Calculated properties

According to PBEsol on r²SCAN geometries, Ta-site Sn in amorphous Ni<sub>50</sub>Ta<sub>50</sub> (sample mean, one value per site) (remark: not checked against measurements; a learned potential made the glass; only 2 sites gave a value; sites were chosen for an easy hop of the host's atom) has a binding energy to a neighboring Ta vacancy (positive = attractive) of 0.58 eV and a migration barrier into a neighboring Ta vacancy of 0.21 eV.

At the r²SCAN molecular dynamics level, the recoil ejection of HfCl from the surface of m-HfO<sub>2</sub>(-111) (bare, then O exchanged for 2 Cl, 3.1/nm²) (outward-normal kick to the whole HfCl group incl. shared ligands, 4 Hf-O, 1 Hf-Cl and 1 Cl-Hf bonds to the surface, Hf 2.33 Å below the highest atom, 1.31 nm² cell, 0 K, one trajectory, 25.31 eV recoil, departing fragment = kicked atoms plus ligands that stayed on them, minus any that broke away) shows a peak binding force on the escaping fragment of 6.73 eV/Å and a fragment rise at F<sub>max</sub> of 0.95 Å.

At the HSE06 on r²SCAN geometries level, an O atom (bonded to 2 In and 2 Zn; 3.83 Å from the defect) at interstitial H (charge +1; as a hydroxyl; nearest metals Ga at 2.4 Å, In at 2.6 Å, Zn at 2.9 Å, In at 3.1 Å and In at 3.2 Å) in a-In–Ga–Zn–O with cation ratio In:Ga:Zn = 5:1:6 (remark: such values missed their lab check; a learned potential made the glass) shows a ¹⁷O quadrupole coupling constant (C_Q) of 2.94 MHz.

At the HSE06 + transition-state theory with a kT/h prefactor level, a Si dangling bond (backed by three Si, a centre of the Pb family) near the interface of SiO2 on Si0.75Ge0.25(110) strained to Si (0.9 Å into the Si0.75Ge0.25 from interface 1, total charge 0, reaction: Si-H + H2O → Si-OH + H2) (remark: one path at one site in one model; not checked against measurements) shows a log10 of the forward rate constant (s⁻¹) from the ZPE-corrected barrier at 125 °C of -4.7, a log10 of the forward rate constant (s⁻¹) from the ZPE-corrected barrier at 400 °C of 2.7, a log10 of the backward rate constant in s⁻¹, including ZPE correction, at 125 °C of -10.8 and a log10 of the backward rate constant in s⁻¹, including ZPE correction, at 400 °C of -0.9.

At the rev-vdW-DF2 level, cyclo[CH<sub>2</sub>CH<sub>2</sub>CH<sub>2</sub>CH<sub>2</sub>CH<sub>2</sub>]/C54-TiSi<sub>2</sub>(131), Si/Ti termination, axes a < b < c (remark: this method missed its lab check on binding energies) shows a harmonic Gibbs free energy of adsorption at 10 Pa and 200 °C of 0.46 eV, a harmonic Gibbs free energy of adsorption at 10 Pa and 300 °C of 0.72 eV and a harmonic Gibbs free energy of adsorption at 10 Pa and 400 °C of 0.97 eV.

At the HSE06 level, a Si vacancy near the interface of SiO2 on Si0.5Ge0.5(001) strained to Si (4.9 Å into the Si0.5Ge0.5 from interface 1, at a site bonded to 2 Ge + 2 Si, Fermi level at the VBM of Si0.5Ge0.5, against Si) (remark: one site in one model; the defect moves or rebonds away from this site; not checked against measurements) shows an E^f (q = -3) of 4.78 eV.

According to PBEsol + defect scattering theory, an added Pt atom in NiSi<sub>2</sub> (#225) (on a Ni site, having kicked out the Ni atom) (remark: not checked against measurements; the real crystal may never be dilute in its defects; less reliable, as a host atom has left its site) has a specific residual resistivity (dilute limit) of 15.0 μΩ cm per at.%.

According to LAK with a full core hole on r²SCAN geometries, an O atom (neighbours Ga at 1.89 Å (which has 5 O), Ga at 1.92 Å (5 O), In at 2.17 Å (5 O)) in amorphous In-Ga-Zn oxide (In:Ga:Zn = 2:1:2) (defect-free, quenched sample 6, 1 eV broadening, energy scale calibrated to ZnO's measured peak) (remark: not checked against measurements; a learned potential made the glass) has an oxygen K-edge photoabsorption cross section at peak 1 of 3 of 1.00 Mb, an oxygen K-edge photoabsorption cross section at peak 2 of 3 of 0.69 Mb and an O K-edge XANES intensity at the top of peak 3 of 3 (as a cross section) of 0.45 Mb.

At the G0W0@ωB97X-D3(BJ)//ωB97X-D3(BJ) level, gaseous Pt(CO)3(CNMe) (name: tricarbonyl(methyl isocyanide)platinum) (remark: not checked against measurements) shows a binding energy of the occupied level numbered 7 from the HOMO, degenerate sets counted once of 16.4 eV, a binding energy of the occupied level numbered 8 from the HOMO, degenerate sets counted once of 16.9 eV, a binding energy of the occupied level numbered 9 from the HOMO, degenerate sets counted once of 18.6 eV, a binding energy of the occupied level numbered 10 from the HOMO, degenerate sets counted once of 18.9 eV, a binding energy of the occupied level numbered 11 from the HOMO, degenerate sets counted once of 19.0 eV and a binding energy of the occupied level numbered 12 from the HOMO, degenerate sets counted once of 25.4 eV.

At the r²SCAN+rVV10//rev-vdW-DF2 level, the reaction Ni(dmap)2* → Ni(CH3N(CH3)CH2C(CH3)O)(dmap)* + H* on Ni/Si-terminated NiSi(111) precovered with 1.3 dmap per nm² (1.54 nm² cell, dmap: 1-dimethylamino-2-propoxide) (remark: the same calculation in rev-vdW-DF2 missed its lab check on clean surfaces' barriers; the barrier may be far too high, as the path may not begin at the reactant's lowest pose) shows an intrinsic activation energy of the surface step, from the adsorbed reactant of 2.21 eV and a TS energy vs. gas-phase reactant of -2.29 eV.

According to HSE06, the vacancy-Ti pair (VO–TiZr) in monoclinic ZrO<sub>2</sub> (charge -1, spin 1/2, on the O site with 3 Zr at a mean 2.09 Å, about C1 symmetry, nucleus: Zr with 6 O at 2.04 to 2.29 Å, 3.36 Å from the atom with the most spin) has a N↑ − N↓ in the atom's Voronoi cell of -0.058 electrons, a spin-up minus spin-down s occupation in the atom's PAW sphere of -0.007 electrons, a p-projected spin magnetization within the atom's PAW sphere of -0.001 electrons and a d-projected spin magnetization within the atom's PAW sphere of -0.032 electrons.

According to PBE0-D3(BJ)/SMD//B3LYP-D4, the wet-etch step in which H<sub>3</sub>PO<sub>4</sub> in water breaks the Mo-O bond of the MoO<sub>3</sub> cluster model MoO<sub>2</sub>(OH)-OMoO<sub>2</sub>OH (no additional explicit waters, 1 M etchant, path with the incoming group binding the metal first) (remark: this method missed its lab check; includes the metal's uptake of water; the metal may hold too few waters; forms with a further bridge, which can be much lower, were left out) has a relative free energy of the product complex (PC) at 25 °C, with the sum of the isolated reactants set to zero of 2.8 kJ mol⁻¹.

According to r2SCAN, polar orthorhombic Hf<sub>0.5</sub>Zr<sub>0.5</sub>O<sub>2</sub> (space group 29) with cation-site Ba at 3.12% and compensating O vacancies on 1.56% of the O sublattice (Zr<sub>16</sub>Hf<sub>15</sub>BaO<sub>63</sub> SQS (one configuration), (111) film strained biaxially by -3%, collective polarization reversal, anions crossing the cation planes, Pbcm-mediated) (remark: the same calculation in r2SCAN+rVV10 missed its lab check; real films switch at far lower fields) has an intrinsic coercive field from the maximum slope of the switching path, forward of 15.6 MV/cm and an intrinsic coercive field from the maximum slope of the switching path, backward of 17.5 MV/cm.

At the HISS level, the Sn-Al pair (SnSi–AlSi) in diamond cubic Si (total magnetization (μB): 1 for q = 0, 0 for q = -1) (remark: the pair isn't bound at some charges; such values missed their lab check) shows a vertical transition energy for radiative electron capture, initial charge state 0 of 0.91 eV, an E<sub>opt</sub> (vertical), electron photoionization to the conduction band from charge -1 of 1.26 eV, a vertical transition energy for radiative hole capture, initial charge state -1 of 0.16 eV and an E<sub>abs</sub> for hole photoemission to the valence band from q = 0 (vertical) of 0.51 eV.

At the r²SCAN ΔSCF level, Y on Sn's site next to Y on Sn's site in alpha-SnO (P4/nmm) (charge 0, atom: Y with 5 O at 2.17 to 2.28 Å, part of the defect) (remark: such values missed their lab check, which had only other elements) shows an Y 3d initial-state CLS vs. Y_Sn (q = +1) of -0.84 eV.

At the r2SCAN level, an O atom (bonded to 3 In at 2.10 to 2.12 Å) in amorphous-phase In<sub>2</sub>O<sub>3</sub> (quenched, defect-free, sample ID 7) (remark: such values missed their lab check; a learned potential made the glass) shows a ¹⁷O quadrupole coupling constant (C_Q) of 4.86 MHz and an EFG asymmetry parameter η of 0.65.

At the r²SCAN+rVV10 level, Ag/Al(111) (single adatom, 1.5% biaxial tensile strain) (remark: not checked against measurements) shows a ΔE<sub>hop</sub>, easy direction of 0.079 eV and an E<sub>a</sub> (exchange mechanism, adatom with surface atom) of 0.679 eV.

At the r²SCAN on HSE06 geometries level, the Ti-Si pair (TiSi–SiN) in β-Si<sub>3</sub>N<sub>4</sub> (#176) (charge +3, spin 1, on the N site with 3 Si at a mean 1.74 Å, about Cs symmetry, nucleus: Si with 4 N at 1.70 to 1.76 Å, 2.8 Å from the atom with the most spin) (remark: the isotropic part lacks core polarization) shows an isotropic ²⁹Si hyperfine parameter A<sub>iso</sub> of -0.87 MHz and an anisotropic ²⁹Si hyperfine constant b (A∥ = a + 2b) of -0.57 MHz.

According to PBEsol, the band of the Hf-O stretch of O bonded to Hf and Zn (mixed with the motion of the slab's own bonds; one mode per cell) at the reacting site after the step Hf-O-H* + ZnEt2 → Hf-O-ZnEt* + C2H6 (earlier: HfCl4 binds at O-H and loses Cl as HCl, then H2O replaces the grafted group's Cl with OH, releasing HCl (three times)) on SiO<sub>2</sub>(101) (α-cristobalite, 4.9 single silanols/nm²) (simulation cell of 1.6 nm²) (remark: not checked against measurements; another conformer than in r2SCAN+rVV10; the product may have lower forms; less sure, as it couples to atoms that were held) has an infrared intensity I<sub>⊥</sub> (per cell, field perpendicular to the surface plane) of 56 km/mol.

According to r2SCAN, a Zn atom (bonded to 5 O; 3.15 Å from the defect) at interstitial H (charge +1; as a hydroxyl; nearest metals Ga at 2.5 Å, In at 2.7 Å, Ga at 2.9 Å, In at 3.1 Å and Zn at 3.1 Å) in melt-quenched amorphous InGaZnO<sub>4</sub> (quench rate 3 K/ps) (remark: not checked against measurements; a learned potential made the glass; without the cell's charged background, about 0.2 eV higher per unit of positive charge; with the core hole its sign may differ) has a Zn 1s binding energy shift in the initial-state approximation, relative to the Zn mean in the pristine film of -0.13 eV and a change in the atom's initial-state Zn 1s binding energy on introducing the defect of 0.03 eV.

According to r²SCAN on HSE06 geometries, F on O's site next to Sc on Mg's site in MgO (Fm-3m) (charge +1, spin 1/2, about C2v symmetry, nucleus: Sc with 5 O at 2.12 to 2.20 Å and 1 F at 2.26 Å, part of the defect and with the most spin) (remark: transition-metal guests' couplings missed their lab check; the orbital term is left out, and may be large) has an a<sub>iso</sub>(⁴⁵Sc) of -95.4 MHz and a b(⁴⁵Sc) (where A<sub>∥</sub> = a + 2b) of -38.3 MHz.

At the r2SCAN level, P substituting for Si at the coincidence interface of tetragonal WSi2(110) with Si-terminated 3C-SiC(111) (one solute atom per 0.71 nm², matched at 4:9 surface cells, rotated by 0.2°, SiC strained by -1.7% and -2.5%) (remark: not checked against measurements; an idealized interface, with no sites tried inside the SiC; includes a transfer of charge that parted faces wouldn't have) shows an impurity segregation energy to the cleaved SiC face from substitutional solution in bulk WSi<sub>2</sub> (negative favours segregation) of -1.50 eV.

According to r2SCAN, the S-Al pair (SGe–AlGe) in diamond-cubic Ge (#227) (at the measured lattice, charge +1, atom: Ge with 3 Ge at 2.43 to 2.46 Å and 1 Al at 2.45 Å, 2.5 Å from the defect) has a QTAIM atomic charge of Ge in the ground state of -0.49 e and a Δq<sub>Bader</sub>(Ge) relative to the pristine bulk of -0.49 e.

According to rev-vdW-DF2, an ordered monolayer of the sulfonic acid C8H18O3S (R-SO3H → RSO3* + ½ H2, R = octyl) on bare RuAl(110) (3.99 molecules per nm², 1 per cell) (remark: this kind of calculation missed its lab check; r2SCAN+rVV10's magnetism here may be an artefact; such tilts were far too large) has a tail tilt angle θ from the surface normal of 41 °.